Calculated properties

## Ga2O3 [C2/m], β-gallia-type structure, axes b < c < a, β = 104°, in shear on (001) along [010], other stresses relaxed
r2SCAN meta-GGA results
true stress in shear at 1.4% strain: 0.72 GPa
true stress in shear at 3.5% strain: 1.76 GPa
true stress in shear at 7% strain: 3.26 GPa
true stress in shear at 8.8% strain: 3.76 GPa
true stress in shear at 9.4% strain: 3.84 GPa
true stress in shear at 10.5% strain: 3.69 GPa

## 3-atom Pt cluster on TiN(111) terminated by a complete NH layer at the positions of the next N layer, lowest-energy structure found, unreacted with the surface
r²SCAN+rVV10 results
remark: this method missed its lab check; rests on an intact structure that is metastable against reacting with the surface; an idealized termination
cluster binding energy per atom vs. separated adatoms on the surface (positive = bound): 1.27 eV
energy required to detach a single atom from the cluster onto the bare surface as an isolated adatom: 2.20 eV
E/atom above the bulk metal: 2.63 eV
E_bind per atom, free-atom reference (positive = stable): 3.48 eV

## isolated neutral H–Ba atom pair, lowest state found, positive when the dipole vector (− to +) points toward Ba
scalar-relativistic r²SCAN results
μ(R = 0.05 Å): 0.22 D
μ(R = 0.07 Å): 0.08 D
μ(R = 0.1 Å): 0.54 D
μ(R = 0.125 Å): 0.50 D
μ(R = 0.15 Å): 0.54 D
μ(R = 0.2 Å): 0.85 D

## gaseous CF, name: carbon monofluoride
ωB97M-V//ωB97X-D3(BJ) results
remark: not checked against measurements
IP_vert: 9.54 eV
vertical electron affinity EA_v: 0.14 eV
vertical detachment energy (VDE) of the anion: 0.85 eV

## fluorinated bixbyite In2O3(111) slab with a bridging F surface density of 3.4 nm⁻², etch step *InF + *O + HF(g) + H2O(g) → *InF-F + *O-H + H2O(g) (HF splitting its H-F bond over InF and O, with H2O as the proton's relay), at a site with one In that starts bonded to O at 2.15, O at 2.16, O at 2.20, O at 2.25, O at 2.27 and F at 2.28 Å, 1.78 nm² cell
rev-vdW-DF2//r²SCAN+rVV10 results
remark: not checked against measurements
coadsorption energy E_coads of both reactant molecules (negative = bound): -1.98 eV

## gas-phase DEA reaction AsO2Br + e⁻ → AsOBr⁻ + O
ωB97M-V//ωB97X-D3(BJ) results
remark: not checked against measurements
0 K thermochemical threshold energy: 0.90 eV

## alpha-quartz SiO2 [P3221], S migration by the vacancy mechanism, path: the lowest for long-range travel along one line, on O's site, paired with a vacancy of O, charge 0
r2SCAN meta-GGA results
remark: a rival form or path lies close; not checked against measurements
migration volume (positive if pressure raises the barrier): -0.4 Å³
strain derivative of the migration barrier for biaxial strain in the (001) plane (tensile positive): 34 meV/%
minimum strain derivative of the migration barrier over orientations, uniaxial stress along [100] (tensile strain positive): -48 meV/%
maximum strain derivative of the migration barrier over orientations, uniaxial stress along [100] (tensile strain positive): 105 meV/%

## NiAl [Pm-3m], free-standing 3.04 nm thick (110) film, 15 atomic layers, with 8.6 F atoms/nm² adsorbed in an ordered layer on the top face
r2SCAN meta-GGA results
remark: this method missed its lab check on elements' work functions
work function Φ averaged over both faces: 4.97 eV

## amorphous 2:3:1 indium-gallium-zinc oxide, Ga atom (bonded to 4 O; 3.93 Å from the defect) at an O vacancy (charge +2; the missing O was bonded to 1 In, 2 Ga and 1 Zn; nearest metals Ga at 1.9 Å, Ga at 2.2 Å, Zn at 2.3 Å, In at 2.7 Å and Ga at 3.0 Å)
r2SCAN meta-GGA results
remark: not checked against measurements; a learned potential made the glass; without the cell's charged background, about 0.2 eV higher per unit of positive charge; with the core hole its sign may differ
initial-state Ga 1s core-level binding energy shift relative to the Ga average in the defect-free film: -0.22 eV
initial-state ΔBE(Ga 1s) vs. the same atom without the defect: 0.33 eV

## 2×1-reconstructed clean Si(001), reaction SiH3CH3(g) → SiH2CH3* + H* (dissociative adsorption) at facing atoms of two dimer rows (bare Si and bare Si), 2.36 nm² simulation cell
r²SCAN+rVV10 results
remark: this method missed its lab check on barriers; a lower path may exist; a state with two lone dangling bonds may have a lower, spin-polarized form
energy barrier measured from the adsorbed state: 0.04 eV
ETS relative to separated reactants: -0.58 eV
Ea,rev: 1.57 eV
overall energy barrier (largest rise from any state to a later one): 0.04 eV

## a regular C-C bond with added 2 F near the interface of SiO2 on the polar faces of 4H-SiC (model 4), 1.1 Å into the 4H-SiC from interface 1, the Si face, (0001), of 4H-SiC against SiO2
r2SCAN meta-GGA results
remark: one site in one model; the defect moves or rebonds away from this site; the passivant doesn't stay bonded at the defect; not checked against measurements
binding energy of 2 F relative to free atoms (positive = bound), in charge state +1 before and after: 6.41 eV

## the gas-phase ion-pair formation e⁻ + InH(NMe2) → In(NMe2)⁺ + H⁻ + e⁻
ωB97M-V//ωB97X-D3(BJ) results
remark: not checked against measurements
0 K thermochemical threshold energy: 7.20 eV